Computed values

Crystal; Space group; Method; Result
LiNi₂AsP; Cmcm; PET-OMat-S (machine-learned potential); "shear modulus (VRH average) 25.51 GPa; isotropic Young's modulus in the Voigt–Reuss–Hill (VRH) scheme 70.45 GPa; maximum phonon frequency at Γ (simulation cell) 375.3 cm-1; energy of mixing ΔE_mix (reference states: LiNi₂P₂ and LiNi₂As₂, both in space group I4/mmm) 5.715 meV atom⁻¹; νH 0.381; longitudinal sound speed in the polycrystalline material 4.975 km/s"
PbGe₄; R3m; PET-OMat-S (machine-learned potential); "shear modulus (VRH average) 24.66 GPa; isotropic Young's modulus in the Voigt–Reuss–Hill (VRH) scheme 62.65 GPa; C11 79.61 GPa; C12 26.45 GPa; C13 26.89 GPa; C33 89.49 GPa"